Computed values

NiPd4In5 (space group P4/mmm, No. 123), compare: mixture; RPBE against the same mixture relaxed again; RPBE reaction energy for formation from the competing phases: 32 meV atom⁻¹
Li3UF6 (space group Cmcm, No. 63), compare: mixture; RPBE against the same mixture relaxed again; RPBE reaction energy for formation from the competing phases: 18 meV atom⁻¹